compound & space group & system & theory & result \\
\hline
MnFe$_{3}$Ni$_{12}$ & P4/mmm & - & hybrid DFT (HSE06) & density of states within about 0.4 eV of the Fermi energy 0.171 states/eV per atom; spin polarization near the Fermi level 15.75 %; maximum atom-resolved spin moment 3.877 μB \\
Al$_{5}$PSb$_{4}$ & R3m & (0001) plane strained biaxially by +1.5% & hybrid DFT (HSE06) & lattice strain perpendicular to the (0001) planes -0.753 % \\